Formula, System, Theory, Remark, Static dielectric tensor component ε11 = ε22 at constant strain (3 ∥ c), Static dielectric tensor component ε33 at fixed strain
"(Li, P)-codoped w-GaN with Li on 12.5% and P on 12.5% of cation sites", "σ = 0, single SQS configuration, Ga36Li6P6N48", DFT-HSE06, not checked against measurements, 10.33, 12.69
Sc-substituted wurtzite GaN (41.7% of all cation sites) with substitution limited to every second c-plane cation layer, unstrained Ga28Sc20N48 supercell, DFT (LDA), not checked against measurements, 11.62, 13.29
lutetium-doped wurtzite GaN (16.7% of cation sites), "σ = 0, single SQS configuration, Ga40Lu8N48", r²SCAN+rVV10, not checked against measurements, 10.06, 11.68
wurtzite AlN with Zn on 8.33% of the cation sites and Hf on 8.33% of the cation sites, "(0001) film at 0% biaxial strain, one quasi-random Al40Zn4Hf4N48 cell", DFT (LDA), not checked against measurements, 8.88, 11.85
"w-AlN:B with B at 16.7% of cation sites, filling adjacent (0001) cation layers successively", unstrained Al40B8N48 supercell, DFT-PBEsol, -, 9.06, 10.14
gallium-doped wurtzite AlN (83.3% of cation sites), "σ = 0, single SQS configuration, Ga40Al8N48", DFT-PBEsol, -, 9.76, 10.86
"(Mg, Zr)-codoped w-AlN with Mg on 8.33% and Zr on 8.33% of cation sites", "(0001) film, equibiaxial strain -1%, one SQS realization, cell contents Al40Mg4Zr4N48", DFT-r2SCAN, not checked against measurements, 8.49, 10.86
wurtzite GaN with Mg on 16.7% of the cation sites and Ti on 16.7% of the cation sites, "stress-free, one quasi-random Ga32Mg8Ti8N48 cell", r²SCAN+rVV10, not checked against measurements, 10.78, 12.48
"(Ca, Ti)-codoped w-AlN with Ca on 8.33% and Ti on 8.33% of cation sites", "(0001) film, equibiaxial strain -1%, one SQS realization, cell contents Al40Ca4Ti4N48", r²SCAN+rVV10, not checked against measurements, 8.85, 11.09
wurtzite AlN with Sr on 4.17% of the cation sites and Hf on 4.17% of the cation sites, "stress-free, one quasi-random Al44Sr2Hf2N48 cell", DFT-r2SCAN, -, 8.41, 10.92
lutetium-doped wurtzite Al0.83Sc0.17N (4.17% of cation sites), "σ = 0, single SQS configuration, Al38Sc8Lu2N48", DFT (LDA), -, 9.18, 11.65
"(Mg, Ti)-codoped w-AlN with Mg on 16.7% and Ti on 16.7% of cation sites", "(0001) film, equibiaxial strain +3%, one SQS realization, cell contents Al32Mg8Ti8N48", r²SCAN+rVV10, not checked against measurements, 9.88, 13.75